Computed values

Q: What does PBEsol give for CoNiSi [Pnma] (at 15 GPa)?
A: The cell volume per atom is 9.9 A^3/atom.

Q: What does optB88-vdW give for CH4N2O [P21212]?
A: The hole conductivity effective mass (directional harmonic mean) is 2.938 m_e.

Task: estimate the HSE06 result for In1 Pd1 Ti6 [Pm-3] (at 1.5 GPa).
Answer: cell volume per atom 16.7 A^3/atom

Task: estimate the WC result for Ge2 Ir1 Pd2 Si1 Ti3 [Amm2].
Answer: computed band gap 0.00 eV

Task: estimate the r2SCAN result for ZnGaAlS4 [I-4] (at 0.5 GPa).
Answer: hole conductivity effective mass (directional harmonic mean) 0.556 m_e

Task: estimate the LDA result for C6H8Cl6Cu2N4 [P-1] (-0.8% isotropic strain within the (001) plane) (remark: not the ground state).
Answer: maximum spin magnetic moment on a single atom 0.081 μ_B

Q: What does PBEsol+D3(BJ) give for Ga2 Mg2 Se3 Te2 [P-3m1]?
A: The ΔH_f is -0.64 eV per atom.

Q: What does r²SCAN+D3(BJ)-ATM give for ordered Ga0.5Al0.5As [P3m1]?
A: The computed band gap is 1.34 eV.

Task: estimate the MACE-MPA-0 (machine-learned potential) result for Ge1 Ni2 [P-62m].
Answer: cell volume per atom 11.9 A^3/atom

Q: What does PBEsol give for Cd2 Mg2 S1 Se3 [P3m1] (remark: without LO-TO splitting)?
A: The highest optical phonon frequency at Γ is 351 1/cm.

Q: What does MS1 give for Co1 Cs5 O2 S1 [P4/mmm] (remark: doubtful)?
A: The conduction-band effective mass is 0.80 m_e.

Task: estimate the PBEsol result for Li3GaH6 [C2/m].
Answer: cell volume per atom 8.3 A^3/atom